Calculated properties

TiZr$_{2}$N(105) surface [Immm, orthorhombic] by GGA-PBEsol -> surface formation energy 2.0 J m-2
TaZrTe$_{4}$(0001) surface [P$\bar{3}$m1, trigonal] by r2SCAN+rVV10 -> surface formation energy 0.2 J m-2
Al$_{3}$BC(21$\bar{3}$0) surface [P6$_{3}$cm, hexagonal] by r²SCAN -> surface formation energy 1.9 J m-2
GaIr$_{2}$Y$_{2}$(101) surface [Immm, orthorhombic] by r²SCAN -> surface formation energy 1.4 J m-2
AlIr$_{5}$Mg$_{2}$B$_{2}$(311) surface [P4/mbm, tetragonal] by r²SCAN -> surface formation energy 2.4 J m-2
MgAg$_{2}$SiSe$_{3}$S(110) surface [Pc, monoclinic] by r²SCAN -> surface formation energy 0.3 J m-2
Hf$_{5}$SrRa$_{4}$O$_{15}$(01$\bar{1}$5) surface [R$\bar{3}$m, rhombohedral] by r²SCAN -> surface formation energy 1.2 J m-2
WTaCsO$_{6}$(103) surface [Imma, orthorhombic] by r²SCAN (remark: perhaps lowered by a distortion) -> surface formation energy 1.0 J m-2
NbBO$_{4}$(112) surface [I4$_{1}$/amd, tetragonal] by r²SCAN -> surface formation energy 1.0 J m-2
Sn$_{2}$InSb(101) surface [I$\bar{4}$2d, tetragonal] by r2SCAN+rVV10 (remark: perhaps lowered by a distortion) -> surface formation energy 0.6 J m-2
Zr$_{2}$ScSb(001) surface [I$\bar{4}$, tetragonal] by r2SCAN+rVV10 -> surface formation energy 1.6 J m-2
CdZnGe2P4 [I-4], (102) surface by r2SCAN+rVV10 -> surface formation energy 1.0 J m-2
CdPb$_{15}$Te$_{16}$(310) surface [Im$\bar{3}$m, cubic] by r²SCAN -> surface formation energy 0.2 J m-2
V$_{5}$SiC$_{2}$(001) surface [Immm, orthorhombic] by r²SCAN -> surface formation energy 2.4 J m-2
FeBa$_{3}$N$_{3}$(10$\bar{1}$1) surface [P6$_{3}$/m, hexagonal] by r²SCAN -> surface formation energy 0.6 J m-2
OsS$_{2}$(110) surface [Pnnm, orthorhombic] by r²SCAN -> surface formation energy 1.5 J m-2
AgCu$_{4}$Sc$_{5}$(105) surface [P4/mmm, tetragonal] by r2SCAN+rVV10 -> surface formation energy 1.6 J m-2
Ti$_{4}$CN$_{3}$(01$\bar{1}$8) surface [R$\bar{3}$m, rhombohedral] by GGA-PBEsol -> surface formation energy 1.6 J m-2
Cr3Si-type PtMo$_{3}$(211) surface by r²SCAN -> surface formation energy 2.8 J m-2
SnCe$_{2}$O$_{2}$(103) surface [I4/mmm, tetragonal] by r²SCAN -> surface formation energy 0.8 J m-2
MgCu2-type Al$_{2}$Sr(211) surface [Fd$\bar{3}$m, cubic] by r²SCAN -> surface formation energy 0.8 J m-2
ScP$_{5}$(100) surface [P2$_{1}$/m, monoclinic] by r²SCAN -> surface formation energy 0.6 J m-2
Pt$_{7}$Mg$_{12}$Sr$_{2}$(11$\bar{2}$1) surface [P$\bar{6}$, hexagonal] by r²SCAN -> surface formation energy 1.1 J m-2
AlAg$_{3}$(103) surface [P4/nmm, tetragonal] by r²SCAN -> surface formation energy 0.9 J m-2